Calculated properties

When CdSnSiO5 [C2/c] (at 16 GPa) is calculated with HSE06, the theoretical energy gap is 4.8 eV. We ran rSCAN on ZrGeO4 [No. 119] and found that its theoretical energy gap is 3.6 eV. When InN (zincblende, F-43m) at ambient pressure is measured, the band gap is 0.61 eV (direct). We ran HSE06 on cubic InN (at a pressure of 5 GPa) and found that its theoretical energy gap is 0.7 eV. When Cs2HgPo2 [No. 12] (uniaxially strained by +0.5% along [001]) is calculated with HSE06, the theoretical energy gap is 1.5 eV.